Simulation summary

GeV3O9 (space group Cc) was studied in HSE06, where its largest sphere-integrated V moment magnitude equals 0.63 Bohr magnetons.